Calculated properties

WC predicts that rhombohedral Sb (space group R-3m) (remark: doubtful: it includes the strain energy of another functional's geometry) has an E − E(Pm-3m) of -51.33 meV per atom.
r2SCAN predicts that cubic perovskite BaZrO3 (initial structure: R3m) (remark: doubtful: it includes the strain energy of another functional's geometry) has an E − E(Pm-3m) of -0.11 meV per atom.